Compound  Symmetry  Case  Functional  Remark  Result
trigonal TiP2O6F2  P-3m1, #164  two-dimensional crystal, 3-layer slab  HSE06+D3  -  average nearest-neighbor distance 1.546 angstrom; thickness t measured between outermost atomic centres 18.44 angstrom; average spacing between adjacent layers 6.156 angstrom
TaRu  -  film, in (010) orientation,, roughly 10 Å in thickness, outermost Ru sites occupied by Co  DFT (PBEsol)  -  average nearest-neighbor distance 2.573 angstrom; thickness t measured between outermost atomic centres 8.881 angstrom; substituent–host nearest-neighbor distance in the film 2.453 angstrom
(11-20) hexagonal ZnMoN2 surface  P6_3mc, #186  5.8-Å-thick slab  DFT (r2SCAN)  -  average nearest-neighbor distance 1.928 angstrom; height difference between the highest and lowest nuclei in the film 4.410 angstrom; minimum atomic pair distance r_min 1.837 angstrom
Ta3TiC4  -  (11-20) film, about 8 Å thick ({110} on the underlying cubic axes), with V for the outermost Ta  DFT (PBEsol)  -  average nearest-neighbor distance 2.046 angstrom; thickness t measured between outermost atomic centres 6.173 angstrom; substituent–host nearest-neighbor distance in the film 1.924 angstrom
(100) monoclinic Pd8Cu2In surface  C2/m, #12  13.2-Å-thick slab  DFT (r2SCAN)  -  average nearest-neighbor distance 2.627 angstrom; height difference between the highest and lowest nuclei in the film 12.10 angstrom; minimum atomic pair distance r_min 2.500 angstrom
(110) tetragonal Sc5PdNi4 surface  P4/mmm, #123  8.9-Å-thick slab  DFT (r2SCAN)  -  average nearest-neighbor distance 2.596 angstrom; height difference between the highest and lowest nuclei in the film 6.919 angstrom; minimum atomic pair distance r_min 2.496 angstrom
(001) orthorhombic Zr2BN surface  Cmcm, #63  9.5-Å-thick slab  DFT (r2SCAN)  -  average nearest-neighbor distance 2.088 angstrom; height difference between the highest and lowest nuclei in the film 8.153 angstrom; minimum atomic pair distance r_min 1.753 angstrom
(100) tetragonal V8N surface  P4_2/mnm, #136  17.2-Å-thick slab  DFT (r2SCAN)  -  average nearest-neighbor distance 2.199 angstrom; height difference between the highest and lowest nuclei in the film 15.84 angstrom; minimum atomic pair distance r_min 1.880 angstrom
(100) orthorhombic In2AlSb3 surface  Pmmn, #59  5.0-Å-thick slab  DFT (PBEsol)  -  average nearest-neighbor distance 2.909 angstrom; height difference between the highest and lowest nuclei in the film 3.971 angstrom; minimum atomic pair distance r_min 2.860 angstrom
monoclinic gallium(II) selenide  C2/m, #12  two-dimensional crystal, 1-layer slab  r2SCAN+D3(BJ)  -  average nearest-neighbor distance 2.437 angstrom; thickness t measured between outermost atomic centres 5.229 angstrom; a-axis lattice constant 3.753 angstrom; b-axis lattice constant 22.11 angstrom
orthorhombic ScPoBr  Pmmn, #59  two-dimensional crystal, 2-layer slab  HSE06+D3  -  average nearest-neighbor distance 2.779 angstrom; thickness t measured between outermost atomic centres 13.93 angstrom; average spacing between adjacent layers 8.136 angstrom
(100) tetragonal CsLiCdTe2 surface  I-4m2, #119  9.2-Å-thick slab  hybrid DFT (HSE06)  -  average nearest-neighbor distance 2.966 angstrom; height difference between the highest and lowest nuclei in the film 10.57 angstrom; minimum atomic pair distance r_min 2.602 angstrom
(110) orthorhombic ScInMnSe3 surface  Cmcm, #63  3.7-Å-thick slab  DFT (PBEsol)  not the ground state  average nearest-neighbor distance 2.484 angstrom; height difference between the highest and lowest nuclei in the film 2.734 angstrom; minimum atomic pair distance r_min 2.365 angstrom
(001) orthorhombic Hf5Ru6Sn surface  Immm, #71  20.4-Å-thick slab  DFT (r2SCAN)  -  average nearest-neighbor distance 2.738 angstrom; height difference between the highest and lowest nuclei in the film 18.35 angstrom; minimum atomic pair distance r_min 2.624 angstrom
(100) tetragonal CaLa2O2 surface  I4/mmm, #139  8.2-Å-thick slab  DFT (r2SCAN)  -  average nearest-neighbor distance 2.554 angstrom; height difference between the highest and lowest nuclei in the film 6.272 angstrom; minimum atomic pair distance r_min 2.282 angstrom
VHf3NbC5  Imm2  (010) surface, 6.7 Å film  DFT (r2SCAN)  -  average nearest-neighbor distance 2.191 angstrom; height difference between the highest and lowest nuclei in the film 4.604 angstrom; minimum atomic pair distance r_min 1.998 angstrom
(11-20) rhombohedral MgCdSe2 surface  R-3m, #166  7.9-Å-thick slab  DFT (r2SCAN)  -  average nearest-neighbor distance 2.596 angstrom; height difference between the highest and lowest nuclei in the film 6.239 angstrom; minimum atomic pair distance r_min 2.541 angstrom
FeSi  Pm-3m  (110) surface, 5.8 Å film  DFT (r2SCAN)  -  average nearest-neighbor distance 2.345 angstrom; height difference between the highest and lowest nuclei in the film 3.936 angstrom; minimum atomic pair distance r_min 2.327 angstrom
(110) tetragonal Ca5Mg4Y surface  P4/mmm, #123  5.5-Å-thick slab  DFT (r2SCAN)  -  average nearest-neighbor distance 3.316 angstrom; height difference between the highest and lowest nuclei in the film 4.533 angstrom; minimum atomic pair distance r_min 3.280 angstrom
(11-20) hexagonal TaW2MoN4 surface  P-6m2, #187  4.3-Å-thick slab  DFT (r2SCAN)  -  average nearest-neighbor distance 2.070 angstrom; height difference between the highest and lowest nuclei in the film 2.828 angstrom; minimum atomic pair distance r_min 2.032 angstrom
LiFeSn2O6  C2/c  (001) surface, 11.0 Å film  hybrid DFT (HSE06)  not the ground state  average nearest-neighbor distance 1.947 angstrom; height difference between the highest and lowest nuclei in the film 10.38 angstrom; minimum atomic pair distance r_min 1.866 angstrom
monoclinic AgP2VS6  P2/c, #13  two-dimensional crystal, 2-layer slab  rVV10  not the ground state  average nearest-neighbor distance 2.152 angstrom; thickness t measured between outermost atomic centres 10.29 angstrom; average spacing between adjacent layers 6.474 angstrom
(10-11) hexagonal copper germanide surface  P6_3/mmc, #194  12.2-Å-thick slab  DFT (r2SCAN)  -  average nearest-neighbor distance 2.489 angstrom; height difference between the highest and lowest nuclei in the film 11.26 angstrom; minimum atomic pair distance r_min 2.431 angstrom
(100) monoclinic RbO2F2 surface  C2/m, #12  10.0-Å-thick slab  DFT (PBEsol)  -  average nearest-neighbor distance 1.795 angstrom; height difference between the highest and lowest nuclei in the film 7.214 angstrom; minimum atomic pair distance r_min 1.173 angstrom
(010) monoclinic SrAgCrTe3 surface  P2_1/m, #11  8.4-Å-thick slab  DFT (r2SCAN)  -  average nearest-neighbor distance 2.774 angstrom; height difference between the highest and lowest nuclei in the film 7.915 angstrom; minimum atomic pair distance r_min 2.612 angstrom
Cu2SiS3  -  film, in (010) orientation,, ≈11-Å-thick layer with the outermost S substituted by O, indices in the ordered crystal's lattice basis  DFT (PBEsol)  -  average nearest-neighbor distance 1.970 angstrom; thickness t measured between outermost atomic centres 7.900 angstrom; substituent–host nearest-neighbor distance in the film 1.618 angstrom
(010) orthorhombic Cu6Zn5Al surface  Cmmm, #65  18.9-Å-thick slab  DFT (r2SCAN)  -  average nearest-neighbor distance 2.518 angstrom; height difference between the highest and lowest nuclei in the film 16.66 angstrom; minimum atomic pair distance r_min 2.481 angstrom
(11-20) rhombohedral LiLuTe2 surface  R-3m, #166  18.9-Å-thick slab  hybrid DFT (HSE06)  -  average nearest-neighbor distance 2.919 angstrom; height difference between the highest and lowest nuclei in the film 17.50 angstrom; minimum atomic pair distance r_min 2.789 angstrom
(11-20) C40 titanium disilicide surface  P6_222, #180  6.2-Å-thick slab  DFT (r2SCAN)  -  average nearest-neighbor distance 2.528 angstrom; height difference between the highest and lowest nuclei in the film 4.651 angstrom; minimum atomic pair distance r_min 2.511 angstrom
AgTeSe4  P2/c  (110) surface, 7.9 Å film  DFT (PBEsol)  -  average nearest-neighbor distance 2.461 angstrom; height difference between the highest and lowest nuclei in the film 6.000 angstrom; minimum atomic pair distance r_min 2.350 angstrom
(110) tetragonal Nb2WMo surface  P4/mmm, #123  6.8-Å-thick slab  DFT (r2SCAN)  -  average nearest-neighbor distance 2.754 angstrom; height difference between the highest and lowest nuclei in the film 4.513 angstrom; minimum atomic pair distance r_min 2.729 angstrom
(110) orthorhombic BeCd2O3 surface  Cmc2_1, #36  15.0-Å-thick slab  hybrid DFT (HSE06)  -  average nearest-neighbor distance 1.810 angstrom; height difference between the highest and lowest nuclei in the film 14.34 angstrom; minimum atomic pair distance r_min 1.613 angstrom